tetragonal strontium titanium oxide [I4/mcm, no. 140], Vac_Sr, charge -2 by r²SCAN (remark: such values missed their lab check, which had only other elements) → average change in titanium 2p binding energy from its perfect-crystal value for 4 atoms 3.3 Å from the defect center (initial-state approximation) 0.04 eV, average change in strontium 3d binding energy from its perfect-crystal value for 6 atoms 3.9 Å from the defect center (initial-state approximation) 0.12 eV